Simulation summary

Crystal; Space group; Functional; Result
C12H34B12N4; P-1, triclinic; r2SCAN+rVV10; "average atomic basin volume of carbon from Bader analysis 9.6 Å³; average atomic basin volume of hydrogen from Bader analysis 7.8 Å³; average atomic basin volume of boron from Bader analysis 6.6 Å³; average atomic basin volume of nitrogen from Bader analysis 10.8 Å³"
MoCa2BaO6; R-3, rhombohedral; r2SCAN meta-GGA; "average atomic basin volume of barium from Bader analysis 27.9 Å³; average atomic basin volume of calcium from Bader analysis 12.1 Å³; average atomic basin volume of molybdenum from Bader analysis 8.5 Å³; average atomic basin volume of oxygen from Bader analysis 16.5 Å³"
ZnRh2Ca8; Cm, monoclinic; r2SCAN meta-GGA; "average atomic basin volume of calcium from Bader analysis 19.7 Å³; average atomic basin volume of rhodium from Bader analysis 58.9 Å³; average atomic basin volume of zinc from Bader analysis 57.9 Å³"
USc3Na4S8; R-3m, rhombohedral; r2SCAN meta-GGA; "average atomic basin volume of sodium from Bader analysis 9.1 Å³; average atomic basin volume of scandium from Bader analysis 10.4 Å³; average atomic basin volume of uranium from Bader analysis 19.9 Å³; average atomic basin volume of sulfur from Bader analysis 31.1 Å³"
SnInBa; P-6m2, hexagonal; r2SCAN meta-GGA; "average atomic basin volume of barium from Bader analysis 31.3 Å³; average atomic basin volume of indium from Bader analysis 35.1 Å³; average atomic basin volume of tin from Bader analysis 39.9 Å³"
Th2GaTl3Te6; C2/m, monoclinic; r2SCAN+rVV10; "average atomic basin volume of thallium from Bader analysis 32.7 Å³; average atomic basin volume of gallium from Bader analysis 23.2 Å³; average atomic basin volume of thorium from Bader analysis 24.6 Å³; average atomic basin volume of tellurium from Bader analysis 43.2 Å³"
BiNa2Cs; Pmmn, orthorhombic; r2SCAN+rVV10; "average atomic basin volume of cesium from Bader analysis 49.4 Å³; average atomic basin volume of sodium from Bader analysis 13.5 Å³; average atomic basin volume of bismuth from Bader analysis 83.1 Å³"
Tl2GaF8; C2/m; r2SCAN meta-GGA; "average atomic basin volume of thallium from Bader analysis 15.9 Å³; average atomic basin volume of gallium from Bader analysis 6.5 Å³; average atomic basin volume of fluorine from Bader analysis 13.6 Å³"
TaHf3Ca3N8; R-3m, rhombohedral; r2SCAN meta-GGA; "average atomic basin volume of calcium from Bader analysis 11.9 Å³; average atomic basin volume of hafnium from Bader analysis 10.7 Å³; average atomic basin volume of tantalum from Bader analysis 9.8 Å³; average atomic basin volume of nitrogen from Bader analysis 15.7 Å³"
SrScZrPt2; I-4m2; r2SCAN meta-GGA; "average atomic basin volume of strontium from Bader analysis 19.8 Å³; average atomic basin volume of scandium from Bader analysis 12.1 Å³; average atomic basin volume of zirconium from Bader analysis 16.9 Å³; average atomic basin volume of platinum from Bader analysis 34.5 Å³"
BiCoYLa2; P4/mmm, tetragonal; r2SCAN+rVV10; "average atomic basin volume of lanthanum from Bader analysis 25.7 Å³; average atomic basin volume of yttrium from Bader analysis 19.0 Å³; average atomic basin volume of cobalt from Bader analysis 21.6 Å³; average atomic basin volume of bismuth from Bader analysis 49.8 Å³"
SrCd3Br8; R-3m; r2SCAN+rVV10; "average atomic basin volume of strontium from Bader analysis 18.6 Å³; average atomic basin volume of cadmium from Bader analysis 17.3 Å³; average atomic basin volume of bromine from Bader analysis 36.8 Å³"